DFT results

We ran AM05 on Ti$_2$VWMn$_4$ (R-3m) (remark: doubtful: it includes the strain energy of another functional's geometry) and found that its formation energy is -0.30 eV/atom.
When NiAgCu (P3m1) is calculated with PBEsol, the formation energy is 0.18 eV/atom.
We ran MS2 on ZrNbN$_2$ (P-6m2) (remark: doubtful: it includes the strain energy of another functional's geometry) and found that its formation energy is -1.34 eV/atom.
When Na₂H₆SeSO₁₀ (P1) is calculated with MACE-MPA-0 (machine-learned potential), the formation energy is -1.38 eV/atom.
When Ta$_3$BiN$_4$O$_4$ (Cm) is calculated with rSCAN, the formation energy is -1.53 eV/atom.
When HfSeN2S (I-4m2) is calculated with PET-OMat-S (machine-learned potential), the formation energy is -0.14 eV/atom.
We ran PBEsol on CoNiB (Fmmm) and found that its formation energy is -0.32 eV/atom.
We ran LDA on LaYTa$_2$O$_8$ (C2) (remark: doubtful: it includes the strain energy of another functional's geometry) and found that its formation energy is -3.63 eV/atom.
When BN (Fm-3m) is calculated with rev-vdW-DF2, the formation energy is 0.39 eV/atom. When BN (phase not stated) is measured, the formation enthalpy is -254.4 kJ/mol (298 K).
When In2TeSe (P-6m2) is calculated with LDA, the formation energy is -0.39 eV/atom.
We ran PBEsol on InB$_2$P$_3$ (Imm2) and found that its formation energy is -0.11 eV/atom.
We ran PBEsol on Pb2RuHfO6 (I4/m) and found that its formation energy is -1.86 eV/atom.
We ran PBEsol on Zn$_2$SeTe (P-4m2) and found that its formation energy is -0.51 eV/atom.
We ran LDA on Ta$_3$Nb$_3$C$_2$N$_4$ (P-3m1) (remark: doubtful: it includes the strain energy of another functional's geometry) and found that its formation energy is -1.10 eV/atom.
We ran PBEsol on Ti$_7$CrN$_8$ (P-3m1) and found that its formation energy is -1.58 eV/atom.
We ran r²SCAN on TiSiO$_4$ (Cmmm) and found that its formation energy is -3.04 eV/atom.
We ran LAK on MoCu$_2$Al (F-43m) (remark: doubtful) and found that its formation energy is 0.10 eV/atom.
When SrGeTeS$_6$ (P312) is calculated with PBE, the formation energy is -0.34 eV/atom.
When BaCaRu$_2$O$_6$ (I-42m) is calculated with PBE, the formation energy is -1.75 eV/atom.
We ran SCAN on CrFe$_2$Al (Fm-3m) (remark: doubtful: it includes the strain energy of another functional's geometry) and found that its formation energy is -0.13 eV/atom.
We ran LDA on Li7Mn4RhO12 (C2) (remark: doubtful: it includes the strain energy of another functional's geometry) and found that its formation energy is -1.99 eV/atom.
We ran PET-OMat-S (machine-learned potential) on Rb2PbSnIBr5 (Pmmm) and found that its formation energy is -1.28 eV/atom.
We ran MACE-MPA-0 (machine-learned potential) on SnReSe$_4$ (P2/m) (remark: doubtful: it includes the strain energy of another functional's geometry) and found that its formation energy is -0.17 eV/atom.
We ran r²SCAN on a 2D form of Pb$_3$BiSb$_5$Te$_{12}$ and found that its formation energy is -0.23 eV/atom.
We ran PBE on Cr$_2$MnAs (I-4) and found that its formation energy is 0.00 eV/atom.
We ran PET-OMat-S+D3(BJ) (machine-learned potential) on Sb$_6$Se$_2$Te$_7$ (C2/m) and found that its formation energy is -0.15 eV/atom.
We ran optB88-vdW on TiMoN2 (P-6m2) and found that its formation energy is -1.15 eV/atom.
When CdSnSe$_2$ (R-3m) is calculated with r2SCAN+rVV10 (remark: doubtful: it includes the strain energy of another functional's geometry), the formation energy is -0.53 eV/atom.
We ran PBEsol on Ag$_2$SeP (R-3m) and found that its formation energy is 0.17 eV/atom.
When AgFeBO$_3$ (P-1) is calculated with PBE+U, the formation energy is -1.75 eV/atom.
We ran PBE+D3 on CsSe2O6 (Fd-3m) (remark: doubtful: it includes the strain energy of another functional's geometry) and found that its formation energy is -0.63 eV/atom.
We ran optB88-vdW on Ga$_2$SeS (P-6m2) (remark: doubtful: it includes the strain energy of another functional's geometry) and found that its formation energy is -0.67 eV/atom.